Computed values

[r²SCAN with a full core hole] InGaZnO4 (amorphous, low density, 5.24 g/cm³), O atom (neighbours Ga at 1.87 Å (which has 4 O), Ga at 1.90 Å (4 O), In at 2.23 Å (6 O)), no defects, quench #1, broadening = 1 eV, energy calibrated to expt. ZnO peak (remark: not checked against measurements; a learned potential made the glass): peak cross-section of the O K-edge absorption (1st of 3 peaks) = 1.25 Mb, peak cross-section of the O K-edge absorption (2nd of 3 peaks) = 0.52 Mb, peak cross-section of the O K-edge absorption (3rd of 3 peaks) = 0.34 Mb
[r²SCAN+rVV10] amorphous SiO2 with 4.1 Si-CH3 per nm², etch step (*O)2Si(CH3)2 + HF(g) + HF(g) → (*O)SiF(CH3)2 + *OH + HF(g) (HF breaking the Si-O back bond, with a second HF as the proton's relay), at the Si that starts bonded to O at 1.64, O at 1.65, C at 1.84 and C at 1.85 Å, whose 1.65 Å bond breaks, 1.45 nm² cell (remark: this method missed its lab check on barriers; may include the release of crowding strain; one patch of a glass that a learned potential made; one site of one small amorphous model): activation barrier (from the adsorbed state) = 1.02 eV, transition-state energy (relative to the separated reactants) = 0.06 eV, reverse barrier (from the adsorbed products) = 1.01 eV, overall barrier (largest rise from any state to a later one, desorption included) = 1.02 eV
[optB88-vdW//r²SCAN+rVV10] bare ruthenium(0001), reaction [CH3O3S]* + Ru(EtCp)2 → EtCp* + [CH3O3S]Ru(EtCp)* (Ru(EtCp)2 = bis(ethylcyclopentadienyl)ruthenium) at a full inhibitor layer of methanesulfonic acid (bound by MeSO3H → CH3SO3* + ½ H2; 5.7 per nm²), less one molecule per cell,, cell footprint 1.57 nm² (remark: not checked against measurements; from a constrained structure, not a true saddle): transition-state energy (relative to the separated reactants) = 6.00 eV, activation barrier (from the adsorbed state) = 7.02 eV
[r2SCAN] diamond cubic Si (Fd-3m), C on Si's site next to interstitial F, in its lowest form at each charge: lowest principal value of the elastic dipole (positive if it expands the crystal) (charge -1, Fermi level at the valence band top) = -11.4 eV, middle principal value of the elastic dipole (positive if it expands the crystal) (charge -1, Fermi level at the valence band top) = -10.7 eV, highest principal value of the elastic dipole (positive if it expands the crystal) (charge -1, Fermi level at the valence band top) = -10.2 eV
[PBEsol] interstitial N at the asymmetric 52.2° grain boundary (3 -4 0)/(2 -11 10) (Σ75) in bcc Mo, site ranked 47 of 147 from the most stable by a learned potential, 0.67 solute atoms per nm² (remark: not checked against measurements): segregation energy from its most stable site in bulk Mo (negative if bound) = -1.42 eV
[r²SCAN on PBEsol geometries] LiAl (Fd-3m), chemical (antisite) disorder, long-range atomic order 0.75, ordered limit 1, random limit 0: density of states at the Fermi level = 0.22 states/(eV atom), energy above the perfect crystal = 0.060 eV/atom